Computed values

zircon-type ZrSiO4, F_{O}-H_{i} pair, charge 0, atom: F with 1 Si at 2.12 Å, 2 Zr at 2.19 to 2.25 Å and 7 O at 2.37 to 2.74 Å, part of the defect; r2SCAN; ground-state Bader charge of F -0.81 e
bare β-Si3N4 (10-10) surface, F atom (bonded to H, and to Si of the surface) of intact adsorbed HF, areal coverage of 0.76 per square nanometer; r²SCAN on r²SCAN+rVV10 geometries (remark: at best metastable, as a reacted form is lower; less sure, as electrons probably drifted into a level that the hole pulls down); net Bader charge of the core-ionized fluorine atom, core-hole charge included -0.13 e; screening electrons gained by the adsorbate with the core hole (Bader count, which overstates charge transfer) 0.24
hydroxylated (0001) surface of α-Al2O3 with a bridging OH density of 15.3 nm⁻², F atom (in HF, which has no bond to the surface; bonded to H; accepting an H bond from O, donating an H bond to O) of reacted atomic F (turned into HF (with H from the slab, with no bond to the surface)), areal coverage of 0.73 per square nanometer; r²SCAN on r²SCAN+rVV10 geometries (remark: other products may be lower); ground-state Bader charge of F -0.83 e; net Bader charge of the core-ionized fluorine atom, core-hole charge included -0.01 e; screening electrons gained by the adsorbate with the core hole (Bader count, which overstates charge transfer) 0.17
beta-Ga2O3, Be_{Ga}-F_{O} pair, charge 0, on the Ga site with 4 O at 1.84 to 1.87 Å and the O site with 3 Ga at 1.84 to 1.94 Å, atom: F with 2 Ga at 2.02 Å, 1 Be at 2.31 Å and 1 O at 2.59 Å, part of the defect; r2SCAN; ground-state Bader charge of F -0.80 e
MoSi2 (I4/mmm), one F atom captured by the Mo monovacancy, F coordinated by 1 Si; r2SCAN; partial charge on fluorine from Bader analysis -0.94 e; V_Bader(F) 10.0 Å³
4H-SiC(0001) surface whose top silicon atoms each carry one chemisorbed OH, F atom (in F5W; bonded to W) of the adsorbed product of the step O-H* + WF6 → O-WF5* + HF, areal coverage of 1.02 per square nanometer; r²SCAN on r²SCAN+rVV10 geometries (remark: an idealized termination; the product may have lower forms; less sure, as electrons probably drifted into a level that the hole pulls down); net Bader charge of the core-ionized fluorine atom, core-hole charge included 0.06 e; screening electrons gained by the adsorbate with the core hole (Bader count, which overstates charge transfer) 0.39
AlN(0001), with three F for every four top Al atoms, surface F atom (bonded to Al; 0.1 Å below the adsorbate-free surface's top heavy atom; one of 7 alike) beside intact adsorbed SiH2Cl2, coverage 1.00 per nm²; r²SCAN on r²SCAN+rVV10 geometries (remark: the slab has an unscreened polarization field; at best metastable, as a reacted form is lower; a bond of the surface opens); ground-state Bader charge of F -0.84 e; net Bader charge of the core-ionized fluorine atom, core-hole charge included 0.00 e; max–min spread in initial-state F 1s chemical shifts among like atoms 0.82 eV
pristine (0001) facet of hexagonal-phase La2O3, F atom (bonded to C, and to La of the surface) of intact adsorbed hexafluoroacetylacetone (enol), areal coverage of 0.83 per square nanometer; r²SCAN on r²SCAN+rVV10 geometries; ground-state Bader charge of F -0.68 e
TaB2 (P6/mmm), interstitial fluorine (F_{i}) diffusion, at the energy maximum along the (001) in-plane migration path, F 2-fold coordinated by B; r2SCAN (remark: the real crystal is probably full of vacancies, unlike this ideal one); partial charge on fluorine from Bader analysis -0.93 e; V_Bader(F) 7.1 Å³
fluorinated (-111) surface of monoclinic HfO2 with 18.3 F atoms per nm², surface F atom (bonded to Hf; 0.5 Å below the adsorbate-free surface's top heavy atom) beside intact adsorbed MeSH, areal coverage of 0.76 per square nanometer; r²SCAN on r²SCAN+rVV10 geometries (remark: the surface is metastable, as it has a lower form; a bond of the surface opens); ground-state Bader charge of F -0.68 e; net Bader charge of the core-ionized fluorine atom, core-hole charge included 0.04 e
excess fluorine atom in a-Ta4N, single cell, lowest-energy site, Ta neighbors at 2.04, 2.35 and 2.40 Å; r2SCAN (remark: a learned potential made the glass); AIM charge of F -0.79 e; approximate partial atomic volume of fluorine 4.6 Å³; largest displacement magnitude among host atoms (on N) 0.55 Å
Si0.5Ge0.5(100)-(2×1), with one H on each dimer atom, F atom (in F3S; bonded to S; F-S 1.59 Å) of reacted SF4 (split into F3S (on Ge) and F (on Si)), coverage 0.82 per nm²; r²SCAN on r²SCAN+rVV10 geometries (remark: one random arrangement of the alloy; other products may be lower); ground-state Bader charge of F -0.66 e
H-covered Ge(100)-p(2×1) with all dimers doubly occupied (one H per dimer Ge), F atom (in F2N; bonded to N; one of 2 alike) of reacted NF3 (split into F2N (on Ge) and F (on Ge)), areal coverage of 0.78 per square nanometer; r²SCAN on r²SCAN+rVV10 geometries (remark: other products may be lower; less sure, as electrons probably drifted into a level that the hole pulls down); net Bader charge of the core-ionized fluorine atom, core-hole charge included 0.15 e; screening electrons gained by the adsorbate with the core hole (Bader count, which overstates charge transfer) 0.36
bare anatase-phase TiO2 (101) substrate, F atom (bonded to Xe, and to Ti of the surface) of intact adsorbed XeF2, areal coverage of 0.86 per square nanometer; r²SCAN on r²SCAN+rVV10 geometries (remark: at best metastable, as a reacted form is lower; less sure, as electrons probably drifted into a level that the hole pulls down); net Bader charge of the core-ionized fluorine atom, core-hole charge included -0.01 e; screening electrons gained by the adsorbate with the core hole (Bader count, which overstates charge transfer) 0.16
In2O3(111) (bixbyite, clean surface), F atom (bonded to Mo; one of 4 alike) of intact adsorbed MoF6, areal coverage of 0.56 per square nanometer; r²SCAN on r²SCAN+rVV10 geometries (remark: partly dissociated, with a bond stretched by over 18%; at best metastable, as a reacted form is lower; a bond of the surface opens); ground-state Bader charge of F -0.54 e; net Bader charge of the core-ionized fluorine atom, core-hole charge included 0.06 e; screening electrons gained by the adsorbate with the core hole (Bader count, which overstates charge transfer) 0.31; max–min spread in initial-state F 1s chemical shifts among like atoms 0.17 eV
bare (110)-oriented molybdenum surface, F atom (bonded to Si, and to Mo of the surface) of intact adsorbed SiF2, areal coverage of 0.89 per square nanometer; r²SCAN on r²SCAN+rVV10 geometries; ground-state Bader charge of F -0.87 e; net Bader charge of the core-ionized fluorine atom, core-hole charge included -0.12 e; screening electrons gained by the adsorbate with the core hole (Bader count, which overstates charge transfer) 0.68
bare Cu2O(111), F atom (bonded to Cu of the surface; one of 2 alike) of reacted NF3 (split into NO (with O from the slab, with no bond to the surface) and 3 × F (on Cu)), coverage 0.81 per nm²; r²SCAN on r²SCAN+rVV10 geometries (remark: another termination may be more stable; the surface is metastable, as it has a lower form; includes a rearrangement of the slab; other products may be lower; less sure, as electrons probably drifted into a level that the hole pulls down); net Bader charge of the core-ionized fluorine atom, core-hole charge included 0.00 e; screening electrons gained by the adsorbate with the core hole (Bader count, which overstates charge transfer) 0.36